Calculated properties

Compound, Method, Result
"O hopping along Si²⁺-O-Si⁴⁺ at a Si(001)/SiO2 interface, model B (across 22: Si-O-Si 151°)", PET-MAD (a learned potential), ΔE_f referenced to the same atom in the Si crystal 4.07 eV; migration barrier 0.802 eV
"O_ads on Ru(0001) (O2 dose 3 L, dosing temperature 350 K)", the mean of r²SCAN and BEEF-vdW, incremental adsorption energy per atom for the last O atoms -2.26 eV; average E_ads of O -2.79 eV
a Σ5(310) grain boundary in Cu with C in hole 1 and C for its roomy atom, "LDA (CP2K, on a learned potential's structure)", specific GB resistivity γ 1.133 fΩ m²
"Si0.5Ge0.5 contacted by an amorphous Ti0.33(Si,Ge)0.67 film incorporating boron on silicon site 10 (adjacent to 5 Ti, 2 Ge and 2 Si, sample 3)", r2SCAN meta-GGA, volume expansion caused by the dopant -5.32 Å³; post-dopant-removal residual energy 0.00046 eV; unrecovered volume change after removing the dopant (magnitude) 0.21 Å³
"Se substituting for Si in atomic layer 2 of the interface between amorphous Ti0.50Si0.50 and Si (site 4, coordinated by 2 Ti and 3 Si, sample 23)", "PET-MAD (a learned potential, unrelaxed)", E_seg relative to the bulk -1.46 eV
Σ27(115) grain boundary in Ir with its tight atom taken out, PET-MAD (a learned potential), energy of segregation per defect -0.722 eV; grain boundary energy per unit area 1.85 J/m²; GB expansion e_GB 0.396 Å
"Si diffusion step along Si⁰–Si³⁺–O in SiO2/Si(001) interface model A (entry 1, d(Si–Si) = 2.39 Å, ∠Si–O–Si = 118°) at strain ε = +3.7%", "HSE06 (CP2K, on a learned potential's structure, mesh: 2)", total-energy change for the migration step 1.60 eV; migration barrier 2.13 eV
"C hopping along NH(for O)-Si⁴⁺-O at a Si(001)/SiO2 interface, model A (around 4: Si-O-Si 126° and 162°) at +4.8% strain", "r²SCAN (VASP, on a learned potential's structure)", total-energy change for the migration step 1.93 eV; migration barrier 3.37 eV
oxygen on Mo(110) at -4.8% strain, r²SCAN (VASP), oxygen adsorption energy (θ = 1/4 ML) -4.24 eV; differential adsorption energy of oxygen on going from 1/4 to 1/2 monolayer -3.82 eV; adsorption energy E_ads of the O added between 1/2 and 1 ML -3.30 eV
O2 on the Zr(0001) surface with 3/4 monolayer of preadsorbed oxygen, r²SCAN (our DFT code), O2 dissociation barrier height 0.00 eV; energy change on dissociative chemisorption of O2 -10.9 eV; work function of the surface before the arrival of O2 3.93 eV
oxygen on a monolayer of Ir on Pd on Cu(111) at +4.2% strain, r²SCAN (VASP), oxygen adsorption energy (θ = 1/4 ML) -2.05 eV; differential adsorption energy of oxygen on going from 1/4 to 1/2 monolayer -1.32 eV; work-function change Δφ at 1/4 monolayer 0.24 eV; frequency of the oxygen vibration normal to the surface at 1/4 ML coverage 580 cm-1
chemisorbed oxygen on Cu/Pt(111) capped with one monolayer of Pt (-1.5% strain), PET-MAD (a learned potential), oxygen adsorption energy (θ = 1/4 ML) -1.75 eV; differential adsorption energy of oxygen on going from 1/4 to 1/2 monolayer -0.934 eV; adsorption energy E_ads of the O added between 1/2 and 1 ML 0.188 eV; frequency of the oxygen vibration normal to the surface at 1/4 ML coverage 467 cm-1
(10-14) grain boundary in ruthenium with oxygen occupying interstice 1 and replacing the host atoms at the spacious and compressed sites, PET-MAD (a learned potential), energy of segregation per defect -1.61 eV; grain boundary energy per unit area -1.24 J/m²; GB expansion e_GB 1.30 Å
O-doped Mo Σ13(510) GB (O_i at site 1 + O_Mo at the open site), PET-MAD (a learned potential), energy of segregation per defect -2.14 eV; GB expansion e_GB 1.31 Å
second structure of the Σ13(320) grain boundary in Mo with substitutional S at both the loose site and the tight site, "LDA (SIESTA, on a learned potential's structure, single-ζ)", specific GB resistivity γ 1.183 fΩ m²
Σ = 11 (332) CSL boundary in tungsten with O inserted in void 3 and H in place of the loosely packed W atom, "r²SCAN (VASP, on a learned potential's structure, coarse mesh)", energy of segregation per defect -1.29 eV; grain boundary energy per unit area 0.8 J/m²
"a (11-24) grain boundary in Ru with C for its tight atom, in a 2-fold cell", PET-MAD (a learned potential), energy of segregation per defect 1.65 eV; GB expansion e_GB 0.496 Å
O adsorbed on monolayer Pd on Os/Ru(0001), PET-MAD (a learned potential), oxygen adsorption energy (θ = 1/4 ML) -1.83 eV; differential adsorption energy of oxygen on going from 1/4 to 1/2 monolayer -1.05 eV; adsorption energy E_ads of the O added between 1/2 and 1 ML 0.215 eV; frequency of the oxygen vibration normal to the surface at 1/4 ML coverage 460 cm-1
Σ = 5 (310) grain boundary in pure copper, "PET-MAD (a learned potential, grain ang: 20, relaxed ang: 15)", grain boundary energy per unit area 0.947 J/m²; GB expansion e_GB 0.307 Å